First-principles data

* Pca2_1 HfO₂ (111) slab in vacuum (5 cation layers), polar axis along c, 1×2 supercell, 1 O²⁻ transferred from the negative to the positive surface per 90 Å²: r2SCAN on r2SCAN+rVV10 geometries (remark: not checked against measurements) surface energy (mean of both faces) 1.44 J/m², energy relative to the bulk monoclinic (P21/c) phase 465.0 meV per cation, energy of the crystal that it was cut from relative to the bulk monoclinic (P21/c) phase 61.7 meV per cation, energy change from the bare film (per pair of charges put on the faces, negative if favorable) -0.707 eV, vacuum level at the polarization's positive face minus that at its negative face 0.25 eV
* polar orthorhombic ZrO₂ (space group 29) with cation-site Mn at 6.25% and compensating O vacancies on 3.12% of the O sublattice, zero external stress, single Zr₃₀Mn₂O₆₂ SQS cell, lowest-lying free (unconstrained) switching path found, 32-f.u. cell: HSE06 on r2SCAN+rVV10 geometries (remark: not checked against measurements; its saddle is one of uniform reversal) switching barrier 23.5 meV per formula unit
* Ru(CH₂CHCHCH₂)* + O* → Ru(CH₂CHCCH₂)* + OH* on Ru(101̄5): RPBE//rev-vdW-DF2 activation barrier from the separately adsorbed reactants 2.23 eV
* gas-phase dissociation HCl⁻ (in loosely held pieces) → Cl + H⁻: ωB97M-V//ωB97X-D3(BJ) (remark: not checked against measurements; the ion is at best metastable) dissociation energy at 0 K 3.01 eV
* clean Si0.25Ge0.75(001)-2×1, band of the antisymmetric Si-Cl stretch of Cl bonded to Si (one mode per cell) at the reacting site after the step SiH2Cl2(g) → SiHCl2* + H* (at the two atoms of one dimer (bare Si and bare Si)), 2.5 nm² cell: rev-vdW-DF2 (remark: not checked against measurements; the product may have lower forms) infrared intensity (per cell, field normal to the surface) 0.2 km/mol
* alpha-quartz SiO₂, nitrogen substitutional on oxygen (NO), charge +1, spin 1, about C1 symmetry, nucleus: O with 2 Si at 1.59 to 1.64 Å, 2.6 Å from the atom with the most spin: hybrid DFT (HSE06) (remark: HSE06, which gave the structure, may spread the hole too far) isotropic ¹⁷O hyperfine coupling a -5.99 MHz, axial ¹⁷O hyperfine coupling b (A∥ = a + 2b) -5.41 MHz, quadrupole coupling eQVzz/h of ¹⁷O -5.01 MHz, field-gradient asymmetry η 0.09, net spin on the atom (in its Voronoi cell) 0.062 electrons, net s spin on the atom (in its PAW sphere) 0.002 electrons
* amorphous In-Ga-Zn oxide (In:Ga:Zn = 1:4:1), In atom (with a share of the trapped electrons; neighbours O at 2.11, 2.23, 2.27 and 2.46 Å; nearest metal Ga at 2.66 Å; 4.24 Å from the defect) at interstitial H (charge -1; as a hydroxyl; nearest metals Ga at 2.4 Å, Ga at 2.5 Å, Ga at 2.9 Å, In at 3.1 Å and Ga at 3.3 Å): LAK on r2SCAN geometries (remark: such values missed their lab check, which had only other elements; a learned potential made the glass; metals trap two of the electrons, and in HSE06 such forms are almost never as stable as charge +1) quadrupole coupling C_Q of ¹¹⁵In -444 MHz, field-gradient asymmetry η 0.17
* W in Im3̄m, No. 229, N atoms randomly occupying interstitial sites, defect-to-lattice-site ratio 12.0:100: LDA on PBEsol geometries density of states at the Fermi level 0.55 states/(eV atom)
* hafnon (HfSiO₄), vacancy–hydrogen complex (V_O–Hᵢ), charge -2, spin 1/2, about C1 symmetry, nucleus: Hf with 1 H at 1.86 Å and 6 O at 2.20 to 2.64 Å, with the most spin: r2SCAN on HSE06 geometries (remark: hardly checked against measurements for such a metal; the orbital term is left out, and may be large; the isotropic part lacks core polarization) isotropic ¹⁷⁷Hf hyperfine coupling a -38.0 MHz, axial ¹⁷⁷Hf hyperfine coupling b (A∥ = a + 2b) -7.82 MHz
* amorphous phase of In-Ga-Zn-O with 1:2:1 cation stoichiometry, 36 Ga atoms, quenched sample no. 2, free of defects: DFT (r2SCAN) (remark: such values missed their lab check; a learned potential made the glass) mean size of the quadrupole coupling C_Q of ⁷¹Ga (over all) 15.5 MHz, mean size of the quadrupole coupling C_Q of ⁷¹Ga (over the 24 bonded to 4 O) 15.2 MHz, mean size of the quadrupole coupling C_Q of ⁷¹Ga (over the 12 bonded to 5 O) 16.0 MHz
* tetragonal-phase ZrO₂ with space group P42/nmc, in-plane cell vectors of the polar phase's (111) plane scaled by -1% biaxial strain, own orientation of lowest energy: r2SCAN+rVV10 volume per cation site 33.41 Å³, mean in-plane stress (positive if tensile) -1.8 GPa
* Ti in place of one Ir atom 0.3 Å below the Al/Ir-terminated IrAl(110) surface: r2SCAN+rVV10 on rescaled rev-vdW-DF2 geometries (remark: the same calculation in rev-vdW-DF2 missed its lab check on pure metals) substitution energy (Ti taken from solid Ti, Ir returned to solid Ir) 0.29 eV, segregation energy (from the like site 4.4 Å deep, negative if this site is favored) -1.47 eV
* Al₃Zr in I4/mmm, No. 139, disorder due to antisite defects, D0₂₃-type, degree of long-range order 0.90 on a scale from 0 (random) to 1 (ordered): r2SCAN on PBEsol geometries rough share of the projected density of states at the Fermi level (on Zr) 74 %, rough share of the projected density of states at the Fermi level (on Al) 26 %
* Al(CH3)3 adsorbed on Al/Co-terminated CoAl(110): optB88-vdW//rev-vdW-DF2 (remark: the same calculation in rev-vdW-DF2 missed its lab check on binding energies; some starts fell apart, so it may be short-lived) harmonic free energy of adsorption at 10 Pa (200 °C) 0.23 eV, harmonic free energy of adsorption at 10 Pa (300 °C) 0.52 eV, harmonic free energy of adsorption at 10 Pa (400 °C) 0.81 eV
* InGaZnO₄ in the amorphous phase, O atom (bonded to 1 In, 1 Ga and 1 Zn; 3.54 Å from the defect) at an O vacancy (charge 0; the missing O was bonded to 2 Ga and 1 Zn; nearest metals Ga at 1.4 Å, Ga at 1.5 Å, Zn at 2.8 Å, In at 2.9 Å and In at 3.4 Å): DFT (r2SCAN) (remark: not checked against measurements; a learned potential made the glass; includes a lasting rearrangement of the glass; with the core hole its sign may differ) initial-state O 1s binding-energy shift (relative to its element's mean in the defect-free film) 0.07 eV, initial-state O 1s binding-energy shift (relative to the same atom without the defect) -0.32 eV
* N segregated to the coincidence interface between Ru(0001) and Ta-terminated TaN(0001) in the WC structure, 1 solute per 1.01 nm², 16:13 surface unit cell match, twist angle 13.9°, TaN strain 2.2% and 2.2%: DFT (r2SCAN) (remark: this method missed its lab check; an idealized interface, with no sites tried inside the TaN; the host has moments that may be an artifact; the conductor would break within itself first) Rice-Wang change in the work of separation per solute atom (negative if embrittling) (solute on the Ru fracture surface) 0.02 eV, change in the work of separation per area (solute on the Ru fracture surface) 0.00 J/m²
* FE BaTiO₃ (tetragonal, P4mm, (001) orientation) contacted on both sides by TiN(001) electrodes shorted together, 17 cation planes thick, ending in BaO, rock-salt TiN strained to fit the film, abrupt single-domain model: PBEsol on r2SCAN+rVV10 geometries (remark: not checked against measurements; the electrode is strained by up to 6.1%; carriers spilled into the film in r2SCAN+rVV10, so barriers and fields reflect a pinned band edge, not the interface) out-of-plane electric field in the film (negative if it opposes the polarization) 1.5 MV/cm
* [Ir(NH₃)(OH)(H₂O)₄]²⁺ complex in water, six-coordinate octahedral, total spin 0: B3LYP-D4/C-PCM with no outer waters highest harmonic wavenumber 3785 cm-1
* ionization of the monoanion [MoO₂(O₂)(OH)]⁻ to the dianion [MoO₃(O₂)]²⁻ and H⁺ in aqueous media, ligand, in any protonation state: peroxide: PBE0-D3(BJ)/SMD//B3LYP-D4 with 12 explicit outer waters (remark: the same calculation in ωB97M-V/SMD missed its lab check; the method's mean absolute error on like measurements is 2.2 log units) pKa at 25 °C 7.2
* O vacancy with 2 neighboring O replaced by 2 N, near the a-HfO₂/a-In₂O₃ interface, 2.4 Å into the a-In₂O₃ from interface 1: HISS (remark: one site in one model; a metastable level in HSE06; includes a wider rearrangement of the stack; the same calculation in HSE06 missed its lab check) transition level above valence band of amorphous In2O3 (+1/0) 1.92 eV
* gas-phase dissociative ionization e⁻ + In(EtCp)Me → InMe⁺ + EtCp + 2 e⁻: B2GP-PLYP-D3(BJ)//ωB97X-D3(BJ) (remark: not checked against measurements) thermochemical threshold energy at 0 K 8.54 eV
* wurtzite BeO in P6₃mc, No. 186, copper interstitial defect (Cuᵢ): hybrid DFT (HSE06) distance from the Cu atom to its nearest neighbour, O (charge +3) 1.86 Å, distance from the Cu atom to its nearest neighbour, O (charge +2) 1.86 Å, distance from the Cu atom to its nearest neighbour, O (charge +1) 1.80 Å, distance from the Cu atom to its nearest neighbour, O (charge -1) 1.83 Å
* the second transition state in the aqueous cleavage of the Si-N bond of Si(NH2)2F-NHSiH3 (a cluster model of silicon nitride) by water (helped by H2SO4), 3 further explicit waters, etchant at 1 mol/L, its parts already together, associative path; at this point: 2 H transfers: B3LYP-D4/C-PCM Si-N distance (bond to the leaving group) 1.713 Å, magnitude of the imaginary frequency 267 cm-1
* gas-phase protolysis Si(CH3)3(N(CH3)2) + CH3OH → Si(CH3)2(N(CH3)2)(OCH3) + CH4: ωB97X-D3(BJ) reaction entropy at 298 K and 1 bar -19.2 J/(mol K), zero-point contribution to the reaction enthalpy -1.5 kJ/mol